Task: estimate the PBE0@PBE result for ZrO2 (P42/nmc).
Answer: calculated band gap 6.81 eV
As measured, ZrO2 (P42/nmc) has a band gap of 5.8 eV (tetragonal).

Task: estimate the r²SCAN result for zeta phase FeZn13 (+1.6% biaxial strain in (001), no Poisson relaxation).
Answer: density of states within about 0.4 eV of the Fermi level 0.269 states/eV per atom

Task: estimate the GGA-PBEsol result for Co2Cu (P-3m1) (+3% (0001) biaxial strain).
Answer: volume 11.2 Å³/atom

Q: What does GW (G0W0@PBE) give for Pb2HfTiO6 (Imm2) (remark: doubtful: the step to a band edge, which was taken from another method's bands, may not hold here)?
A: The calculated band gap is 3.74 eV.